Calculated properties

r2SCAN-D4/SMD//B3LYP-D4 run on H3O⁺-promoted hydrolysis of the Si–N bond of the Si3N4 model cluster Si(NH2)3-NH2 in water, plus 6 explicit H2O, etchant conc. 1 M, proceeding associatively (remark: this method missed its lab check; in ωB97M-V/SMD it lies below a neighboring minimum, so is no barrier from that side) finished: Gibbs energy of the second transition state relative to the separated reactants (H transfer, 25 °C) = -34.5 kJ/mol, Gibbs energy of the third transition state relative to the separated reactants (2 H transfers, 25 °C) = -37.4 kJ/mol
r2SCAN-D4/SMD//B3LYP-D4 run on aqueous-phase hydrolysis of the Ge-Si linkage by water in the GeH2(SiH3)-SiH3 cluster representing SiGe, direct pathway with no adduct intermediate, in pure water, 6 extra water molecules treated explicitly (remark: this method missed its lab check; in ωB97M-V/SMD it lies below a neighboring minimum, so is no barrier from that side) finished: Gibbs energy of the second transition state relative to the separated reactants (2 H transfers, 25 °C) = 163.7 kJ/mol
ωB97M-V/C-PCM//B3LYP-D4 run on H2SO5(aq) oxidation of the Si–C bond of the SiC or SiCO cluster model Si(OH)F2–CH2SiH3, 3 additional explicit water molecules, 1 M preassociated etchant, stepwise oxidation (remark: this method missed its lab check; probably too high, as this functional overestimates saddles with a long O-O bond) finished: Gibbs energy of the second transition state relative to the separated reactants (C-O forms, Si-C breaks, O-O breaks and H transfer, 25 °C) = 131.8 kJ/mol
LC-ωPBE-D3(BJ)/SMD//B3LYP-D4 run on H3O⁺-assisted cleavage of the Y–O bond by HF in water for the YCl2(H2O)-OY(OH)2(H2O) cluster model of Y2O3, pathway with the new ligand coordinating to the metal first, 3 additional explicit waters, preformed etchant complex at 1 mol/L (remark: this method missed its lab check; includes the metal's uptake of water; the metal may hold too few waters; forms with a further bridge, which can be much lower, were left out) finished: Gibbs energy of the second transition state relative to the separated reactants (Y-O breaks, 25 °C) = -184.8 kJ/mol, Gibbs energy of the product complex relative to the separated reactants (25 °C) = -209.3 kJ/mol
ωB97M-V/SMD//B3LYP-D4 run on aqueous-phase HF attack cleaving the Sn–N linkage of the SnF3-NHSn(OH)3 cluster representing an oxidized tin nitride surface, 3 added explicit waters, c(etchant) = 1 mol/L, via initial addition of the new group to the metal (remark: this method missed its lab check; no saddle was found, so a constrained structure stands in for it; includes the metal's uptake of water; the metal may hold too few waters; forms with a further bridge, which can be much lower, were left out) finished: Gibbs energy of the second transition state relative to the separated reactants (Sn-N breaks, 25 °C) = -98.4 kJ/mol
ωB97M-V/SMD//B3LYP-D4 run on the aqueous oxidation of the Ge-Ge bond of Ge(GeH3)(OH)2-GeH3 (a cluster model of germanium) by peracetic acid, 3 further explicit waters, etchant at 1 mol/L, multistep oxidation (remark: this method missed its lab check; probably too high, as this functional overestimates saddles with a long O-O bond) finished: Gibbs energy of the second transition state relative to the separated reactants (2 Ge-O bonds form, Ge-Ge breaks and O-O breaks, 25 °C) = 102.5 kJ/mol
ωB97M-V/SMD//B3LYP-D4 run on Si-Si bond cleavage in SiH2(SiH3)-SiH3 (a cluster model of silicon) by HF2⁻ in aqueous solution, plus 2 explicit H2O, etchant conc. 1 M, proceeding associatively (remark: this method missed its lab check; in ωB97M-V/SMD it lies below a neighboring minimum, so is no barrier from that side) finished: Gibbs energy of the second transition state relative to the separated reactants (Si-Si breaks, 25 °C) = 92.8 kJ/mol
ωB97M-V/SMD//B3LYP-D4 run on H2O2/HCl(aq) oxidation of the Si-H bond of Si(OH)-H at the edge of an H-passivated 10-Si-atom cage cut from bulk silicon, mimicking (100) silicon, 3 additional explicit water molecules, 1 M preassociated etchant, stepwise oxidation (remark: this method missed its lab check; in ωB97M-V/SMD it lies below a neighboring minimum, so is no barrier from that side) finished: Gibbs energy of the second transition state relative to the separated reactants (H transfer, 25 °C) = 39.7 kJ/mol
PBE0-D3(BJ)/SMD//B3LYP-D4 run on aqueous-phase rupture of the Si–O linkage in Si(OH)3-OGe(OH)3, a cluster mimicking the oxide on SiGe, by the H2F3⁻ anion, plus 3 explicit H2O, etchant conc. 1 M, proceeding associatively (remark: this method missed its lab check; in ωB97M-V/SMD it lies below a neighboring minimum, so is no barrier from that side) finished: Gibbs energy of the second transition state relative to the separated reactants (H transfer, 25 °C) = 17.1 kJ/mol, Gibbs energy of the third transition state relative to the separated reactants (Si-O breaks and H transfer, 25 °C) = 21.9 kJ/mol
PBE0-D3(BJ)/SMD//B3LYP-D4 run on cleavage of the Ge–Ge bond in the Ge cluster model GeH(GeH3)(OH)-GeH3 by aqueous NH2O⁻, plus 3 explicit H2O, etchant conc. 1 M, proceeding associatively (remark: this method missed its lab check; the vibrations don't confirm a saddle) finished: Gibbs energy of the second transition state relative to the separated reactants (Ge-Ge breaks, 25 °C) = 71.1 kJ/mol
ωB97M-V/C-PCM//B3LYP-D4 run on aqueous cleavage of the Si-Ge bond of SiH-Ge at a corner of a ten-atom cage cut from silicon and capped with H, as on a (111) face, with Si elsewhere (a cluster model of SiGe) by HF, plus 3 explicit H2O, etchant conc. 1 M, proceeding associatively (remark: this method missed its lab check; no saddle was found, so a constrained structure stands in for it) finished: Gibbs energy of the second transition state relative to the separated reactants (Si-Ge breaks, 25 °C) = 130.8 kJ/mol
ωB97M-V/SMD//B3LYP-D4 run on the aqueous cleavage of the Si-O bond of Si(OH)2F-OSiH3 (a cluster model of SiO2) by HF2⁻, 2 further explicit waters, etchant at 1 mol/L, associative path (remark: this method missed its lab check; in ωB97M-V/SMD it lies below a neighboring minimum, so is no barrier from that side; the vibrations don't confirm a saddle) finished: Gibbs energy of the second transition state relative to the separated reactants (H transfer, 25 °C) = 19.9 kJ/mol
r2SCAN-D4/SMD//B3LYP-D4 run on H3PO4-assisted hydrolysis of the Si–O bond in SiF3-OHf(OH)3 (hafnium silicate cluster model) in aqueous solution, plus 3 explicit H2O, etchant conc. 1 M, proceeding associatively (remark: this method missed its lab check; in ωB97M-V/SMD it lies below a neighboring minimum, so is no barrier from that side; includes the metal's uptake of water; the metal may hold too few waters; forms with a further bridge, which can be much lower, were left out) finished: Gibbs energy of the second transition state relative to the separated reactants (H transfer, 25 °C) = -44.6 kJ/mol, Gibbs energy of the fourth transition state relative to the separated reactants (H transfer, 25 °C) = -36.7 kJ/mol
PBE0-D3(BJ)/SMD//B3LYP-D4 run on Si–O bond scission in aqueous Si(OSiH3)2Cl-OSiH3, a molecular model of SiO2, by H2O with the aid of H3PO4, plus 3 explicit H2O, etchant conc. 1 M, proceeding associatively (remark: this method missed its lab check; a structure keeps a stray imaginary mode) finished: Gibbs energy of the second transition state relative to the separated reactants (2 H transfers, 25 °C) = 65.9 kJ/mol
DLPNO-CCSD(T)/CBS//B3LYP-D4 plus ωB97M-V/SMD solvation run on aqueous cleavage of the Si-H bond of SiH(NH2)2-H (a cluster model of hydrogen-rich nitride or polysilazane) by water, microsolvated by 3 additional waters, in pure water, associative channel (remark: this method missed its lab check; in ωB97M-V/SMD it lies below a neighboring minimum, so is no barrier from that side) finished: Gibbs energy of the second transition state relative to the separated reactants (2 H transfers, 25 °C) = 59.0 kJ/mol
r2SCAN-D4/SMD//B3LYP-D4 run on wet-etch step in which aqueous HF2⁻ breaks the Si-Ge bond of the SiGe cluster model Si(SiH3)2(OH)-GeH3, plus 3 explicit H2O, etchant conc. 1 M, proceeding associatively (remark: this method missed its lab check; no saddle was found, so a constrained structure stands in for it; in ωB97M-V/SMD it lies below a neighboring minimum, so is no barrier from that side) finished: Gibbs energy of the second transition state relative to the separated reactants (Si-Ge breaks, 25 °C) = 38.6 kJ/mol